{"formula": "AgTlO2", "sg": "R-3m, rhombohedral", "case": "Ag-site Au, 25% Au", "xc": "DFT-LDA", "near-Fermi-level density of states (DOS, window half-width ≈ 0.4 eV) [states/eV per atom]": 0.308}
{"formula": "WAs2", "sg": "C2/m, monoclinic", "xc": "HSE03", "near-Fermi-level density of states (DOS, window half-width ≈ 0.4 eV) [states/eV per atom]": 0.300}
{"formula": "CoAl3", "sg": "P-3m1, trigonal", "case": "neutral Co vacancy, 36-atom cell", "xc": "r2SCAN meta-GGA", "near-Fermi-level density of states (DOS, window half-width ≈ 0.4 eV) [states/eV per atom]": 0.471, "spin polarisation of the electronic states near the Fermi level [%]": -24.32, "M_tot per cell [μB]": 6.929, "maximum spin magnetic moment on a single atom [μB]": 1.024}
{"formula": "Ba2Ag4SnGe3", "sg": "P-4m2, tetragonal", "case": "neutral native Ge interstitial, 30-atom cell", "xc": "rev-vdW-DF2", "near-Fermi-level density of states (DOS, window half-width ≈ 0.4 eV) [states/eV per atom]": 0.399}
{"formula": "Ti2MoWGe4Si4", "sg": "C222, orthorhombic", "xc": "BLYP", "near-Fermi-level density of states (DOS, window half-width ≈ 0.4 eV) [states/eV per atom]": 0.381}
{"formula": "Mg3LaAl8", "sg": "P3m1, trigonal", "case": "Al-site Ge (site 1 of 4), 4.17% Ge", "xc": "r²SCAN+SOC", "near-Fermi-level density of states (DOS, window half-width ≈ 0.4 eV) [states/eV per atom]": 0.394}
{"formula": "Y5Pd4In", "sg": "P4/mmm", "case": "La substituting for Y (14-fold site), 1 in 20", "xc": "r²SCAN+SOC", "near-Fermi-level density of states (DOS, window half-width ≈ 0.4 eV) [states/eV per atom]": 0.601}
{"formula": "Pt5AgZn6", "sg": "Cmmm, orthorhombic", "xc": "rev-vdW-DF2", "near-Fermi-level density of states (DOS, window half-width ≈ 0.4 eV) [states/eV per atom]": 0.225}
{"formula": "NbNi3", "sg": "R-3m, rhombohedral", "xc": "DFT (PBEsol)", "near-Fermi-level density of states (DOS, window half-width ≈ 0.4 eV) [states/eV per atom]": 0.832, "arithmetic mean of the Voigt and Reuss shear moduli [GPa]": 91.08, "Young's modulus (Voigt–Reuss–Hill average) [GPa]": 241.7, "elastic modulus C11 [GPa]": 386.9, "elastic modulus C12 [GPa]": 174.6, "elastic modulus C13 [GPa]": 150.5}
{"formula": "Y4Ni3Bi8", "sg": "P-4m2, tetragonal", "xc": "r²SCAN+rVV10", "near-Fermi-level density of states (DOS, window half-width ≈ 0.4 eV) [states/eV per atom]": 0.538}
{"formula": "Sc4As3Se", "sg": "Pm-3m, cubic", "case": "neutral native Se interstitial, 32-atom cell", "xc": "DFT (PBEsol)", "near-Fermi-level density of states (DOS, window half-width ≈ 0.4 eV) [states/eV per atom]": 0.246}
{"formula": "Li2CuRhO4", "sg": "P2/m, monoclinic", "xc": "r²SCAN-L", "near-Fermi-level density of states (DOS, window half-width ≈ 0.4 eV) [states/eV per atom]": 0.398, "spin polarisation of the electronic states near the Fermi level [%]": -2.95, "maximum spin magnetic moment on a single atom [μB]": 0.409}
{"formula": "CaCo2SiP", "sg": "I4mm", "case": "Ru substituting for Co, 1 in 10", "xc": "HSE06 hybrid DFT", "near-Fermi-level density of states (DOS, window half-width ≈ 0.4 eV) [states/eV per atom]": 0.234}
{"formula": "YCo4Sn6", "sg": "I-42m, tetragonal", "xc": "HSE06 hybrid DFT", "near-Fermi-level density of states (DOS, window half-width ≈ 0.4 eV) [states/eV per atom]": 0.424}
{"formula": "ZrScPd16", "sg": "C2/m, monoclinic", "xc": "HSE06 hybrid DFT", "near-Fermi-level density of states (DOS, window half-width ≈ 0.4 eV) [states/eV per atom]": 0.651}
{"formula": "La2Zn7Ga", "sg": "P-4m2, tetragonal", "case": "neutral Zn vacancy (site 5 of 5), 30-atom cell", "xc": "DFT-LDA", "near-Fermi-level density of states (DOS, window half-width ≈ 0.4 eV) [states/eV per atom]": 0.591}
{"formula": "B7N5P2", "sg": "R3m, rhombohedral", "xc": "PBEsol+D3(BJ)", "near-Fermi-level density of states (DOS, window half-width ≈ 0.4 eV) [states/eV per atom]": 0.059}
{"formula": "TiAl2", "sg": "Cmmm", "case": "V substituting for Al (site 1 of 3), 1 in 24", "xc": "r2SCAN meta-GGA", "near-Fermi-level density of states (DOS, window half-width ≈ 0.4 eV) [states/eV per atom]": 0.496, "spin polarisation of the electronic states near the Fermi level [%]": -3.38, "maximum spin magnetic moment on a single atom [μB]": 1.200}
{"formula": "WV2O6", "sg": "P42/mnm, tetragonal", "case": "W-site Cr, 1 in 4", "xc": "r2SCAN meta-GGA", "near-Fermi-level density of states (DOS, window half-width ≈ 0.4 eV) [states/eV per atom]": 0.329, "spin polarisation of the electronic states near the Fermi level [%]": 99.10, "M_tot per cell [μB]": 16, "maximum spin magnetic moment on a single atom [μB]": 2.481}
{"formula": "CaTi3Bi4", "sg": "Fmmm, orthorhombic", "case": "Ca-site Zr, 1 in 4", "xc": "r2SCAN meta-GGA", "near-Fermi-level density of states (DOS, window half-width ≈ 0.4 eV) [states/eV per atom]": 0.481}
{"formula": "AgAuAl", "sg": "Fmm2, orthorhombic", "xc": "DFT (PBEsol)", "near-Fermi-level density of states (DOS, window half-width ≈ 0.4 eV) [states/eV per atom]": 0.240, "energy of mixing ΔE_mix (reference states: Au2Al and Ag2Al, both in space group I4/mmm) [meV per atom]": -23.86}
{"formula": "NbW2S5Te", "sg": "Cm, monoclinic", "xc": "TASK", "near-Fermi-level density of states (DOS, window half-width ≈ 0.4 eV) [states/eV per atom]": 0.323}
{"formula": "D022 TaAl3", "sg": "I4/mmm", "xc": "HSE06 hybrid DFT", "near-Fermi-level density of states (DOS, window half-width ≈ 0.4 eV) [states/eV per atom]": 0.121}
{"formula": "CaIrO3", "sg": "Cmcm, orthorhombic", "xc": "DFT (PBEsol)", "near-Fermi-level density of states (DOS, window half-width ≈ 0.4 eV) [states/eV per atom]": 0.504, "spin polarisation of the electronic states near the Fermi level [%]": -4.92, "maximum spin magnetic moment on a single atom [μB]": 0.233}
{"formula": "Ni6HfGe4", "sg": "P-6m2, hexagonal", "xc": "HSE12s", "near-Fermi-level density of states (DOS, window half-width ≈ 0.4 eV) [states/eV per atom]": 0.357}
{"formula": "Sc4AsTe3", "sg": "Cmmm, orthorhombic", "case": "As-site Sb, 1 in 4", "xc": "DFT (PBEsol)", "near-Fermi-level density of states (DOS, window half-width ≈ 0.4 eV) [states/eV per atom]": 0.580}
{"formula": "Hf3V2Se9Te", "sg": "P3m1, trigonal", "case": "vanadium-site Ga (next to 6 Se), 1 in 6", "xc": "r²SCAN+D3(BJ)", "near-Fermi-level density of states (DOS, window half-width ≈ 0.4 eV) [states/eV per atom]": 0.256, "spin polarisation of the electronic states near the Fermi level [%]": 65.49, "M_tot per cell [μB]": 4.492, "maximum spin magnetic moment on a single atom [μB]": 1.513}
{"formula": "Sc5Ni2Sn", "sg": "Fmmm, orthorhombic", "xc": "SCAN+rVV10", "near-Fermi-level density of states (DOS, window half-width ≈ 0.4 eV) [states/eV per atom]": 1.103}
{"formula": "Sc6P3As2Sb", "sg": "C2/m", "case": "neutral P vacancy (site 2 of 2), 36-atom cell", "xc": "HSEsol", "near-Fermi-level density of states (DOS, window half-width ≈ 0.4 eV) [states/eV per atom]": 0.163}
{"formula": "V4Ni3", "sg": "P6/mmm", "xc": "HISS+SOC", "near-Fermi-level density of states (DOS, window half-width ≈ 0.4 eV) [states/eV per atom]": 0.622}
{"formula": "TiCrIr6", "sg": "P-6m2, hexagonal", "case": "neutral interstitial C, 24-atom cell", "xc": "DFT (PBEsol)", "near-Fermi-level density of states (DOS, window half-width ≈ 0.4 eV) [states/eV per atom]": 0.612}
{"formula": "FeNiGa2", "sg": "P4/mmm", "case": "Si substituting for Ga, 1 in 16", "xc": "r²SCAN+rVV10", "near-Fermi-level density of states (DOS, window half-width ≈ 0.4 eV) [states/eV per atom]": 0.472}